First-principles data

According to r²SCAN+rVV10, the reaction [CH3O3S]* + Hf(NMe2)4 → NMe2* + [CH3O3S]Hf(NMe2)3 (Hf(NMe2)4 = tetrakis(dimethylamido)hafnium) at a full inhibitor layer of methanesulfonic acid (bound by MeSO3H + OH* → CH3SO3* + H2O; 3.4 per nm²), less one molecule per cell, on a-SiO$_2$ with a surface OH coverage of 4.1 per nm² (1.45 nm² periodic slab model) (remark: an unconfirmed saddle; one patch of a glass that a learned potential made; the slab has a lower form) has a q$_B$(reacting Si, TS) from Bader charge analysis of 3.34 e, a q$_B$(reacting O, TS) from Bader charge analysis of -1.54 e, a q$_B$(reacting Hf, TS) from Bader charge analysis of 2.44 e and a q$_B$(reacting N, TS) from Bader charge analysis of -1.23 e.

At the r²SCAN+rVV10 level, the reaction C6H4N3* + H2 → benzotriazole + H* at a full inhibitor layer of benzotriazole (bound by benzotriazole + NH2* → C6H4N3* + NH3; 3.4 per nm²) on amorphous Si3N4 with 4.3 NH2 and 4.3 NH per nm² (1.16 nm² cell) (remark: one patch of a glass that a learned potential made; the slab has a lower form) shows a q$_B$(reacting Si, TS) from Bader charge analysis of 3.11 e.